Simulation summary

the reaction Mo(acac)3(g) + 4 chd(g) → Mo(s) + 7/2 cyclo[CH2CH2CH2CH2CHCH](g) + 3 CH3CCC(CH3)O(g) + 3 CO(g) (acac: acetylacetonate, chd: 1,3-cyclohexadiene) was studied in rev-vdW-DF2 (remark: this method missed its lab check, putting depositions too far uphill), where its ΔE_el for the reaction equals 7.19 eV, its reaction free energy ΔG(T = 200 °C, p_i = 1 bar for each gas) equals 2.84 eV, its reaction free energy ΔG(T = 300 °C, p_i = 1 bar for each gas) equals 2.00 eV and its reaction free energy ΔG(T = 400 °C, p_i = 1 bar for each gas) equals 1.16 eV.

Within RPBE//rev-vdW-DF2, the reaction Ir(CH2CHCHCH2)Cp(g) + 9 (CH3)2NNH2(g) → Ir(s) + 9 CH3NCH2(g) + 9 HCN(g) + 29/2 H2(g) (remark: this method missed its lab check, putting depositions too far uphill) is found to have a ΔE_el for the reaction of 11.25 eV, a reaction free energy ΔG(T = 200 °C, p_i = 1 bar for each gas) of -8.66 eV, a reaction free energy ΔG(T = 300 °C, p_i = 1 bar for each gas) of -11.93 eV and a reaction free energy ΔG(T = 400 °C, p_i = 1 bar for each gas) of -15.25 eV.

the reaction 3 Ir(CH2CHCH2)3(g) + 5 SiH3CH3(g) → Ir3Si5(s) + 9 CH3CHCH2(g) + 5/2 C2H4(g) + 11/2 H2(g) was studied in optB88-vdW//rev-vdW-DF2 (remark: this method missed its lab check, putting depositions too far uphill), where its ΔE_el for the reaction equals -7.45 eV, its reaction free energy ΔG(T = 200 °C, p_i = 1 bar for each gas) equals -13.88 eV, its reaction free energy ΔG(T = 300 °C, p_i = 1 bar for each gas) equals -15.19 eV and its reaction free energy ΔG(T = 400 °C, p_i = 1 bar for each gas) equals -16.49 eV.

Within rev-vdW-DF2, the reaction Rh(acac)3(g) + 12 O2(g) → Rh(s) + 15 CO2(g) + 21/2 H2(g) (acac: acetylacetonate) (remark: this method missed its lab check, putting depositions too far uphill) is found to have a ΔE_el for the reaction of -45.18 eV, a reaction free energy ΔG(T = 200 °C, p_i = 1 bar for each gas) of -54.20 eV, a reaction free energy ΔG(T = 300 °C, p_i = 1 bar for each gas) of -55.70 eV and a reaction free energy ΔG(T = 400 °C, p_i = 1 bar for each gas) of -57.24 eV.

the reaction Ir(C2H4)2Cp(g) + 3/2 Al(CH3)2Cl(g) → IrAl(s) + 1/2 AlCl3(g) + CpH(g) + 2 C2H4(g) + 3/2 C2H2(g) + 5/2 H2(g) was studied in RPBE//rev-vdW-DF2 (remark: this method missed its lab check, putting depositions too far uphill), where its ΔE_el for the reaction equals 2.81 eV, its reaction free energy ΔG(T = 200 °C, p_i = 1 bar for each gas) equals -0.79 eV, its reaction free energy ΔG(T = 300 °C, p_i = 1 bar for each gas) equals -1.41 eV and its reaction free energy ΔG(T = 400 °C, p_i = 1 bar for each gas) equals -2.03 eV.

Within optB88-vdW//rev-vdW-DF2, the reaction Ru(acac)3(g) → Ru(s) + 15/4 C2H4(g) + 6 CO(g) + 3/2 CH4(g) (acac: acetylacetonate) (remark: this method missed its lab check, putting depositions too far uphill) is found to have a ΔE_el for the reaction of 8.06 eV, a reaction free energy ΔG(T = 200 °C, p_i = 1 bar for each gas) of -0.50 eV, a reaction free energy ΔG(T = 300 °C, p_i = 1 bar for each gas) of -2.11 eV and a reaction free energy ΔG(T = 400 °C, p_i = 1 bar for each gas) of -3.69 eV.

Within rev-vdW-DF2, the net ALD reaction NbBr5(g) + 13/4 SiH3N(CH3)2(g) → NbSi2(s) + 13/2 H2(g) + 13/4 CH3NCH2(g) + 5/4 SiBr4(g) (remark: this method missed its lab check, putting depositions too far uphill) is found to have a ΔE_el for the reaction of 2.71 eV, a reaction free energy ΔG(T = 200 °C, p_i = 1 bar for each gas) of -1.83 eV, a reaction free energy ΔG(T = 300 °C, p_i = 1 bar for each gas) of -2.61 eV and a reaction free energy ΔG(T = 400 °C, p_i = 1 bar for each gas) of -3.41 eV.

the reaction 179/14 Ni2Si(s) + Ni(dmap)2(g) → 6/7 Ni31Si12(s) + 1/2 Si3N4(s) + SiO2(s) + 4 C(s) + 6 CH4(g) (dmap: 1-dimethylamino-2-propoxide) was studied in rev-vdW-DF2 (remark: this method missed its lab check, putting depositions too far uphill), where its ΔE_el for the reaction equals -9.28 eV, its reaction free energy ΔG(T = 200 °C, p_i = 1 bar for each gas) equals -13.01 eV, its reaction free energy ΔG(T = 300 °C, p_i = 1 bar for each gas) equals -13.67 eV and its reaction free energy ΔG(T = 400 °C, p_i = 1 bar for each gas) equals -14.32 eV.

Within rev-vdW-DF2, the reaction WOF4(g) + 5 SiH3Cl(g) → WSi2(s) + 2 SiF2(g) + SiO(g) + 5 H2(g) + 5 HCl(g) (remark: this method missed its lab check, putting depositions too far uphill) is found to have a ΔE_el for the reaction of 3.62 eV, a reaction free energy ΔG(T = 200 °C, p_i = 1 bar for each gas) of -0.81 eV, a reaction free energy ΔG(T = 300 °C, p_i = 1 bar for each gas) of -1.66 eV and a reaction free energy ΔG(T = 400 °C, p_i = 1 bar for each gas) of -2.51 eV.

the reaction Co(acac)3(g) + AlI3(g) + 15/2 H2(g) → CoAl(s) + 6 CO(g) + 3/2 I2(g) + 9 CH4(g) (acac: acetylacetonate) was studied in optB88-vdW//rev-vdW-DF2 (remark: this method missed its lab check, putting depositions too far uphill), where its ΔE_el for the reaction equals 2.14 eV, its reaction free energy ΔG(T = 200 °C, p_i = 1 bar for each gas) equals -3.19 eV, its reaction free energy ΔG(T = 300 °C, p_i = 1 bar for each gas) equals -4.36 eV and its reaction free energy ΔG(T = 400 °C, p_i = 1 bar for each gas) equals -5.50 eV.

the reaction 3 Rh(acac)(CO)2(g) + 4/3 Si3H8(g) → Rh3Si4(s) + 3 CH3CCH(g) + 3 CH2CO(g) + 6 CO(g) + 23/6 H2(g) + 3 H2O(g) (acac: acetylacetonate) was studied in RPBE//rev-vdW-DF2 (remark: this method missed its lab check, putting depositions too far uphill), where its ΔE_el for the reaction equals 6.77 eV, its reaction free energy ΔG(T = 200 °C, p_i = 1 bar for each gas) equals -3.95 eV, its reaction free energy ΔG(T = 300 °C, p_i = 1 bar for each gas) equals -5.97 eV and its reaction free energy ΔG(T = 400 °C, p_i = 1 bar for each gas) equals -7.99 eV.

Within RPBE//rev-vdW-DF2, the reaction Ni(Me-amd)2(g) → Ni(s) + 2 CH3NCCH2(g) + 2 HCN(g) + 3 H2(g) (Me-amd: N,N'-dimethylacetamidinate) (remark: this method missed its lab check, putting depositions too far uphill) is found to have a ΔE_el for the reaction of 5.05 eV, a reaction free energy ΔG(T = 200 °C, p_i = 1 bar for each gas) of -0.07 eV, a reaction free energy ΔG(T = 300 °C, p_i = 1 bar for each gas) of -0.94 eV and a reaction free energy ΔG(T = 400 °C, p_i = 1 bar for each gas) of -1.82 eV.

Within RPBE//rev-vdW-DF2, the reaction Ru(acac)2(CO)2(g) + 3/2 [Al(N(CH3)2)3]2(g) → RuAl(s) + 2 Al(N(CH3)2)2(acac)(g) + 5 CH3NCH2(g) + 2 CO(g) + 5/2 H2(g) (acac: acetylacetonate) (remark: this method missed its lab check, putting depositions too far uphill) is found to have a ΔE_el for the reaction of 3.95 eV, a reaction free energy ΔG(T = 200 °C, p_i = 1 bar for each gas) of -4.04 eV, a reaction free energy ΔG(T = 300 °C, p_i = 1 bar for each gas) of -5.47 eV and a reaction free energy ΔG(T = 400 °C, p_i = 1 bar for each gas) of -6.89 eV.

the reaction Ni(CH2CHCH2)2(g) + 3 AlH(CH3)2(g) → NiAl3(s) + 6 C2H2(g) + 19/2 H2(g) was studied in rev-vdW-DF2 (remark: this method missed its lab check, putting depositions too far uphill), where its ΔE_el for the reaction equals 12.67 eV, its reaction free energy ΔG(T = 200 °C, p_i = 1 bar for each gas) equals 4.58 eV, its reaction free energy ΔG(T = 300 °C, p_i = 1 bar for each gas) equals 3.24 eV and its reaction free energy ΔG(T = 400 °C, p_i = 1 bar for each gas) equals 1.88 eV.

the reaction 2 Rh(Me-amd)(CO)2(g) + 9 AlH3(N(CH3)3)(g) → Rh2Al9(s) + 2 CH3NC(CH3)NCH2(g) + 9 N(CH3)3(g) + 4 CO(g) + 29/2 H2(g) (Me-amd: N,N'-dimethylacetamidinate) was studied in optB88-vdW//rev-vdW-DF2 (remark: this method missed its lab check, putting depositions too far uphill), where its ΔE_el for the reaction equals 1.16 eV, its reaction free energy ΔG(T = 200 °C, p_i = 1 bar for each gas) equals -10.74 eV, its reaction free energy ΔG(T = 300 °C, p_i = 1 bar for each gas) equals -12.99 eV and its reaction free energy ΔG(T = 400 °C, p_i = 1 bar for each gas) equals -15.26 eV.

the reaction RhH(PF3)4(g) + SiCl4(g) + 3/2 H2(g) → RhSi(s) + 4 PF3(g) + 4 HCl(g) was studied in optB88-vdW//rev-vdW-DF2 (remark: this method missed its lab check, putting depositions too far uphill), where its ΔE_el for the reaction equals 3.47 eV, its reaction free energy ΔG(T = 200 °C, p_i = 1 bar for each gas) equals -0.13 eV, its reaction free energy ΔG(T = 300 °C, p_i = 1 bar for each gas) equals -0.82 eV and its reaction free energy ΔG(T = 400 °C, p_i = 1 bar for each gas) equals -1.50 eV.

Within r2SCAN+rVV10//rev-vdW-DF2, the reaction Ni(EtCp)2(g) + 4 SiH3Cl(g) → NiSi2(s) + 2 cyclo[C(CCH2)CHCHCHCH](g) + 2 SiCl2(g) + 9 H2(g) (remark: this method missed its lab check, putting depositions too far uphill) is found to have a ΔE_el for the reaction of 8.10 eV, a reaction free energy ΔG(T = 200 °C, p_i = 1 bar for each gas) of 2.23 eV, a reaction free energy ΔG(T = 300 °C, p_i = 1 bar for each gas) of 1.23 eV and a reaction free energy ΔG(T = 400 °C, p_i = 1 bar for each gas) of 0.21 eV.

Within rev-vdW-DF2, the reaction MoCl5(g) + 13/4 SiH3CH3(g) → MoSi2(s) + 5/4 SiCl4(g) + 13/4 H2(g) + 13/4 CH4(g) (remark: this method missed its lab check, putting depositions too far uphill) is found to have a ΔE_el for the reaction of -5.88 eV, a reaction free energy ΔG(T = 200 °C, p_i = 1 bar for each gas) of -7.23 eV, a reaction free energy ΔG(T = 300 °C, p_i = 1 bar for each gas) of -7.51 eV and a reaction free energy ΔG(T = 400 °C, p_i = 1 bar for each gas) of -7.80 eV.

the reaction 10 Mo(s) + (CH3)3CNH2(g) → 4 Mo2C(s) + Mo2N(s) + 11/2 H2(g) was studied in rev-vdW-DF2 (remark: not checked against measurements), where its ΔE_el for the reaction equals -1.01 eV, its reaction free energy ΔG(T = 200 °C, p_i = 1 bar for each gas) equals -4.74 eV, its reaction free energy ΔG(T = 300 °C, p_i = 1 bar for each gas) equals -5.25 eV and its reaction free energy ΔG(T = 400 °C, p_i = 1 bar for each gas) equals -5.78 eV.

the reaction 3 Mo(PF3)6(g) + 1/3 Si3H8(g) → Mo3Si(s) + 18 PF3(g) + 4/3 H2(g) was studied in r2SCAN+rVV10//rev-vdW-DF2 (remark: this method missed its lab check, putting depositions too far uphill), where its ΔE_el for the reaction equals 11.50 eV, its reaction free energy ΔG(T = 200 °C, p_i = 1 bar for each gas) equals -2.16 eV, its reaction free energy ΔG(T = 300 °C, p_i = 1 bar for each gas) equals -4.72 eV and its reaction free energy ΔG(T = 400 °C, p_i = 1 bar for each gas) equals -7.24 eV.

the reaction Ti(N(CH3)2)4(g) + 2 SiH3N(CH3)2(g) → TiSi2(s) + 6 CH3NCH2(g) + 6 H2(g) was studied in rev-vdW-DF2 (remark: this method missed its lab check, putting depositions too far uphill), where its ΔE_el for the reaction equals 7.51 eV, its reaction free energy ΔG(T = 200 °C, p_i = 1 bar for each gas) equals 0.73 eV, its reaction free energy ΔG(T = 300 °C, p_i = 1 bar for each gas) equals -0.45 eV and its reaction free energy ΔG(T = 400 °C, p_i = 1 bar for each gas) equals -1.64 eV.

Within RPBE//rev-vdW-DF2, the reaction [RuCl2(CO)3]2(g) → 2 Ru(s) + 3 C(s) + 3 CO2(g) + 2 Cl2(g) (remark: this method missed its lab check, putting depositions too far uphill) is found to have a ΔE_el for the reaction of 2.49 eV, a reaction free energy ΔG(T = 200 °C, p_i = 1 bar for each gas) of 0.23 eV, a reaction free energy ΔG(T = 300 °C, p_i = 1 bar for each gas) of -0.21 eV and a reaction free energy ΔG(T = 400 °C, p_i = 1 bar for each gas) of -0.65 eV.

Within optB88-vdW//rev-vdW-DF2, the reaction Ru(EtCp)2(g) + 3/2 SiH3Cl(g) → RuSi(s) + 2 cyclo[C(CHCH3)CHCHCHCH](g) + 1/2 SiHCl3(g) + 3 H2(g) (remark: this method missed its lab check, putting depositions too far uphill) is found to have a ΔE_el for the reaction of 1.10 eV, a reaction free energy ΔG(T = 200 °C, p_i = 1 bar for each gas) of -1.30 eV, a reaction free energy ΔG(T = 300 °C, p_i = 1 bar for each gas) of -1.73 eV and a reaction free energy ΔG(T = 400 °C, p_i = 1 bar for each gas) of -2.15 eV.

Within RPBE//rev-vdW-DF2, the reaction 3 NbSi2(s) + NbH3Cp2(g) → 4 NbC(s) + 6 SiC(s) + 13/2 H2(g) (remark: this method missed its lab check, putting depositions too far uphill) is found to have a ΔE_el for the reaction of -0.96 eV, a reaction free energy ΔG(T = 200 °C, p_i = 1 bar for each gas) of -4.95 eV, a reaction free energy ΔG(T = 300 °C, p_i = 1 bar for each gas) of -5.52 eV and a reaction free energy ΔG(T = 400 °C, p_i = 1 bar for each gas) of -6.11 eV.